DFT results

According to LAK with a full core hole on r2SCAN geometries, an O atom (neighbours Ga at 1.88 Å (which has 4 O), Zn at 2.00 Å (3 O), Zn at 2.10 Å (4 O), In at 2.18 Å (5 O); 2.97 Å from the defect) at an O vacancy (charge +2; the missing O was bonded to 1 In, 1 Ga and 2 Zn; nearest metals Zn at 2.2 Å, In at 2.5 Å, Ga at 2.7 Å, Zn at 3.0 Å and In at 3.5 Å) in non-crystalline InGaZnO4 formed by cooling at 3 kelvin per picosecond (1 eV broadening, energy scale calibrated to ZnO's measured peak) (remark: such values missed their lab check; a learned potential made the glass; includes a lasting rearrangement of the glass) has an energy position of peak 5 of 5 in the O K-edge X-ray absorption near-edge structure of 545.5 eV.